Computed values

- (11-20)-oriented AgGaNBr surface (space group R3m), 8.3 Å film: PBEsol EA 5.46 eV
- Ge2SSe (space group P21/m), sheet, 4 layers: HSE06@PBE EA 3.37 eV
- (100)-oriented ferroelectric orthorhombic ZrO2 surface, 8.0 Å film: PBE EA 3.40 eV; vs experiment: ZrO2 (phase not stated): electron affinity = 2.5 eV
- (100)-oriented SnSiO4 surface (space group P-42_1m), 4.5 Å film: PBE EA 5.40 eV
- (110)-oriented rock-salt BaTe surface, 5.0 Å film: PBE+D3 EA 1.72 eV; vs experiment: BaTe (cubic, Fm-3m): electron affinity = 1.43 eV (298 K)
- (11-20)-oriented InGaAlSb3 surface (space group P3m1), 4.4 Å film: LDA EA 3.81 eV
- LiGaTe2, thin (11-20)-oriented layer, about 11 Å thick (on the ordered crystal's own axes), with S for the outermost Te: r²SCAN EA 4.24 eV
- (11-20)-oriented ScInN2 surface (space group P3m1), 5.3 Å film: HSEsol EA 3.25 eV
- δ-GaSe (space group P6_3mc), two-dimensional structure, 4 layers: r²SCAN+D3(BJ) EA 3.76 eV; vs experiment: GaSe (phase not stated): electron affinity = 3.35 eV
- thenardite (Na2SO4) (space group Fddd), (010) surface, 12.2 Å film: HSE06@PBE EA 1.68 eV
- SiP2 (space group Pbam), two-dimensional structure, 2 layers: rev-vdW-DF2 EA 4.35 eV
- PtS2 (space group P-3m1), two-dimensional structure, 2 layers: PBEsol EA 4.59 eV
- Ga2TeSe (space group R3m), two-dimensional structure, 1 layer: r²SCAN+D3(BJ) (remark: doubtful) EA 3.64 eV
- (010)-oriented Bi4AsTe4I surface (space group C2/m), 8.7 Å film: PBE EA 4.53 eV
- SrCa3Cd4Br16, two-dimensional structure: HSE06 EA 3.73 eV
- cassiterite (SnO2), (110) face, 13.5 Å film: LDA EA 7.13 eV; vs experiment: SnO2 (P42/mnm): electron affinity = 4.5 eV
- Pt2SSe3, two-dimensional structure: r²SCAN (remark: doubtful) EA 4.61 eV
- (110)-oriented 3C-AlN surface, 7.7 Å film: PBE EA 3.05 eV; vs experiment: AlN (phase not stated): electron affinity = 1.9 eV (clean surface, approximate)
- (11-20)-oriented MgCdTe2 surface (space group R3m), 13.9 Å film: PBE EA 3.87 eV
- (11-20)-oriented Hg2SeTe surface (space group R3m), 6.9 Å film: HSE03 EA 4.28 eV
- Sn2GeSi (space group R3m), (11-20) surface, 6.4 Å film, hydrogen-capped: RPBE EA 3.36 eV
- Zr4S6TeSe, two-dimensional structure: PBE EA 5.17 eV
- (010)-oriented beta-NaFeO2-type LiInSe2 surface, 8.4 Å film: rev-vdW-DF2 EA 4.31 eV
- (11-20)-oriented GaAlNP surface (space group P3m1), 5.2 Å film: PBE EA 4.05 eV
- MgAl2H8 (space group P-3m1), sheet, 3 layers: HSEsol EA 2.91 eV
- Na3LiS4 (space group P-6m2), (11-20) surface, 6.5 Å film: PBEsol EA 3.00 eV
- SnPbO2 (space group P4/nmm), sheet, 3 layers: LDA (remark: doubtful) EA 2.77 eV
- (11-20)-oriented wurtzite GaP surface (space group P6_3mc), 3.9 Å film: WC EA 3.74 eV; vs experiment: GaP (zincblende, F-43m): electron affinity = 3.65 eV (300 K)
- (11-20)-oriented CdHgBe2S4 surface (space group P3m1), 5.6 Å film: PBE0@PBE EA 3.25 eV
- InN, (110) film, about 11 Å thick, with B for the outermost In: MS2 EA 5.84 eV
- (001)-oriented Ge-I surface, 5.8 Å film, hydrogen-capped: PBE EA 3.42 eV
- (11-20)-oriented LiAgCl2 surface (space group R3m), 4.0 Å film: vdW-DF-cx EA 3.02 eV